Simulation summary

Crystal  Symmetry  Method  Result
monoclinic CoRh2Te4  C2/m  DFT-r2SCAN  ħω_p 2.35 eV; root mean square (RMS) electron velocity on the Fermi surface 4.30 ×10⁵ m/s; ρ0λ product 40.0 ×10⁻¹⁶ Ω m²; ħω_p,min 1.62 eV; highest plasma frequency ωp in any direction 3.08 eV; resistivity–mean free path product along the best axis 22.0 ×10⁻¹⁶ Ω m²
SrZn2In3  C2/m  DFT-r2SCAN  average atomic basin volume of strontium from Bader analysis 20.8 Å3; average atomic basin volume of zinc from Bader analysis 21.5 Å3; average atomic basin volume of indium from Bader analysis 27.5 Å3
MnW(PO4)2  P21/m  r2SCAN+U shifted to the HSE06 gap  theoretical absorption edge offset above Eg 0.44 eV; direct absorption onset at α = 10 μm⁻¹ 5.32 eV; 589 nm absorption coefficient due to k-conserving transitions 0.10 per μm; limiting efficiency of a 0.5-micrometre-thick solar cell based on the direct absorption spectrum 7.5 %
tetragonal CuFe2Pd3  P4/mmm  DFT-r2SCAN  total magnetic moment per atom 1.21 μB/atom